With DFT-LDA, we obtain for oxygen-deficient ferroelectric o-phase Hf0.75Zr0.25O2 (Pca2_1), uncompensated, O-site vacancy fraction 3.12% (cell and ions relaxed to zero stress, single Hf24Zr8O62 SQS cell) (remark: not checked against measurements) a bulk modulus K (VRH) of 224 GPa and a shear modulus (Voigt–Reuss–Hill average) of 113 GPa. With r2SCAN+rVV10, we obtain for t-phase ZrO2 (P42/nmc) with 12.5 cation % Si filled layer by layer into adjacent cation planes stacked along [100] of the polar phase (Zr28Si4O64 supercell, cell shape and volume relaxed to zero stress) (remark: not checked against measurements; the tetragonal cell is distorted, and is tetragonal only on average) a bulk modulus K (VRH) of 186 GPa and a shear modulus (Voigt–Reuss–Hill average) of 73 GPa. With r2SCAN+rVV10, we obtain for monoclinic P21/c HfO2 with 18.8% cation-site La doping and 4.69% of O sites vacant for charge compensation (cell and ions relaxed to zero stress, single Hf26La6O61 SQS cell) (remark: not checked against measurements) a bulk modulus K (VRH) of 158 GPa and a shear modulus (Voigt–Reuss–Hill average) of 75 GPa. With DFT (r2SCAN), we obtain for polar orthorhombic (Pca21) HfO2 with 75% Zr on the cation sites, the dopants filling adjacent cation planes in turn, normal to the a axis (Zr24Hf8O64 supercell, cell shape and volume relaxed to zero stress) (remark: not checked against measurements) a bulk modulus K (VRH) of 210 GPa and a shear modulus (Voigt–Reuss–Hill average) of 110 GPa. Calculations on polar orthorhombic (Pca21) Hf0.5Zr0.5O2 with Ce on 6.25% of the cation sites (stress-free, one quasi-random Hf15Zr15Ce2O64 cell) with r2SCAN+rVV10 (remark: not checked against measurements) yield a bulk modulus K (VRH) of 217 GPa and a shear modulus (Voigt–Reuss–Hill average) of 110 GPa. Calculations on P21/c HfO2 co-doped with 3.12% Nb on the cation sublattice and 1.56% N on the anion sublattice (cell and ions relaxed to zero stress, single Hf31NbO63N SQS cell) with r2SCAN+rVV10 (remark: not checked against measurements) yield a bulk modulus K (VRH) of 196 GPa and a shear modulus (Voigt–Reuss–Hill average) of 104 GPa. With DFT (PBEsol), we obtain for Pca2₁ HfO2 with 6.25% Cr on cation sites, compensated by vacancies on 1.56% of O sites (cell and ions relaxed to zero stress, single Hf30Cr2O63 SQS cell) (remark: not checked against measurements) a bulk modulus K (VRH) of 207 GPa and a shear modulus (Voigt–Reuss–Hill average) of 103 GPa. Calculations on Pca2₁ Hf0.5Zr0.5O2 with 18.8% Bi on cation sites, compensated by vacancies on 4.69% of O sites (cell and ions relaxed to zero stress, single Hf13Zr13Bi6O61 SQS cell) with r2SCAN+rVV10 (remark: not checked against measurements; uncertain, as one strain is very soft) yield a bulk modulus K (VRH) of 187 GPa and a shear modulus (Voigt–Reuss–Hill average) of 73 GPa. Calculations on monoclinic P21/c ZrO2 with 9.38% cation-site Mn doping and 4.69% of O sites vacant for charge compensation (cell and ions relaxed to zero stress, single Zr29Mn3O61 SQS cell) with r2SCAN+rVV10 (remark: not checked against measurements) yield a bulk modulus K (VRH) of 188 GPa and a shear modulus (Voigt–Reuss–Hill average) of 81 GPa. With r2SCAN+rVV10, we obtain for t-phase (P42/nmc) Hf0.5Zr0.5O2 with an uncompensated O-vacancy concentration of 3.12% of O sites (cell and ions relaxed to zero stress, single Hf16Zr16O62 SQS cell) (remark: not checked against measurements) a bulk modulus K (VRH) of 199 GPa and a shear modulus (Voigt–Reuss–Hill average) of 71 GPa. With DFT (r2SCAN), we obtain for Pca2₁ Hf0.5Zr0.5O2 with 6.25% Yb on cation sites, compensated by vacancies on 1.56% of O sites (cell and ions relaxed to zero stress, single Hf15Zr15Yb2O63 SQS cell) (remark: not checked against measurements) a bulk modulus K (VRH) of 210 GPa and a shear modulus (Voigt–Reuss–Hill average) of 104 GPa. With DFT-LDA, we obtain for polar orthorhombic (Pca21) HfO2 with 12.5% Ce on the cation sites, the dopants filling adjacent cation planes in turn, normal to the b axis (Hf28Ce4O64 supercell, cell shape and volume relaxed to zero stress) (remark: not checked against measurements) a bulk modulus K (VRH) of 234 GPa and a shear modulus (Voigt–Reuss–Hill average) of 108 GPa. Calculations on HfO2 (Pca2₁) doped with Ti at 12.5% of the cation sublattice (cell and ions relaxed to zero stress, single Hf28Ti4O64 SQS cell) with r2SCAN+rVV10 (remark: not checked against measurements) yield a bulk modulus K (VRH) of 196 GPa and a shear modulus (Voigt–Reuss–Hill average) of 113 GPa. Calculations on monoclinic P21/c Hf0.5Zr0.5O2 with 12.5% cation-site In doping and 3.12% of O sites vacant for charge compensation (cell and ions relaxed to zero stress, single Hf14Zr14In4O62 SQS cell) with r2SCAN+rVV10 (remark: not checked against measurements) yield a bulk modulus K (VRH) of 197 GPa and a shear modulus (Voigt–Reuss–Hill average) of 89 GPa. With r2SCAN+rVV10, we obtain for Sc-doped tetragonal (P42/nmc) Hf0.5Zr0.5O2 with Sc on 12.5% of cation sites and compensating vacancies on 3.12% of O sites (cell and ions relaxed to zero stress, single Hf14Zr14Sc4O62 SQS cell) (remark: not checked against measurements) a bulk modulus K (VRH) of 189 GPa and a shear modulus (Voigt–Reuss–Hill average) of 75 GPa. Calculations on (Sc, P) co-doped monoclinic Hf0.5Zr0.5O2 (P21/c) with 3.12% Sc and 3.12% P on the cation sites (cell and ions relaxed to zero stress, single Hf15Zr15ScPO64 SQS cell) with r2SCAN+rVV10 (remark: not checked against measurements) yield a bulk modulus K (VRH) of 190 GPa and a shear modulus (Voigt–Reuss–Hill average) of 90 GPa. With DFT-LDA, we obtain for polar orthorhombic (Pca21) HfO2 with La on 6.25% of the cation sites and F on 3.12% of the anion sites (stress-free, one quasi-random Hf30La2O62F2 cell) (remark: not checked against measurements) a bulk modulus K (VRH) of 227 GPa and a shear modulus (Voigt–Reuss–Hill average) of 108 GPa. With r2SCAN+rVV10, we obtain for (Sc, V) co-doped monoclinic ZrO2 (P21/c) with 6.25% Sc and 6.25% V on the cation sites (cell and ions relaxed to zero stress, single Zr28Sc2V2O64 SQS cell) (remark: not checked against measurements) a bulk modulus K (VRH) of 171 GPa and a shear modulus (Voigt–Reuss–Hill average) of 81 GPa. With DFT (PBEsol), we obtain for Pca2₁ ZrO2 with 12.5% Lu on cation sites, compensated by vacancies on 3.12% of O sites (cell and ions relaxed to zero stress, single Zr28Lu4O62 SQS cell) (remark: not checked against measurements; uncertain, as one strain is very soft) a bulk modulus K (VRH) of 200 GPa and a shear modulus (Voigt–Reuss–Hill average) of 81 GPa. With hybrid DFT (HSE06), we obtain for polar orthorhombic (Pca21) HfO2 with 25% Zr on the cation sites, the dopants filling adjacent cation planes in turn, normal to the a axis (Hf24Zr8O64 supercell, cell shape and volume relaxed to zero stress) (remark: not checked against measurements) a bulk modulus K (VRH) of 219 GPa and a shear modulus (Voigt–Reuss–Hill average) of 117 GPa. Calculations on Hf0.5Zr0.5O2 in the polar orthorhombic Pca2_1 phase (cell and ions relaxed to zero stress, single Hf16Zr16O64 SQS cell) with r2SCAN+rVV10 (remark: not checked against measurements) yield a bulk modulus K (VRH) of 221 GPa and a shear modulus (Voigt–Reuss–Hill average) of 116 GPa. With r2SCAN+rVV10, we obtain for tetragonal (P42/nmc) ZrO2 with La on 6.25% of the cation sites and F on 3.12% of the anion sites (stress-free, one quasi-random Zr30La2O62F2 cell) (remark: not checked against measurements) a bulk modulus K (VRH) of 187 GPa and a shear modulus (Voigt–Reuss–Hill average) of 67 GPa. With DFT (PBEsol), we obtain for Pca2₁ Hf0.5Zr0.5O2 with 18.8% Yb on cation sites, compensated by vacancies on 4.69% of O sites (cell and ions relaxed to zero stress, single Hf13Zr13Yb6O61 SQS cell) (remark: not checked against measurements; the polar phase is strongly distorted) a bulk modulus K (VRH) of 206 GPa and a shear modulus (Voigt–Reuss–Hill average) of 85 GPa. With r2SCAN+rVV10, we obtain for monoclinic Hf0.25Zr0.75O2 (P21/c) with uncompensated O vacancies on 3.12% of O sites (cell and ions relaxed to zero stress, single Zr24Hf8O62 SQS cell) (remark: not checked against measurements) a bulk modulus K (VRH) of 167 GPa and a shear modulus (Voigt–Reuss–Hill average) of 92 GPa.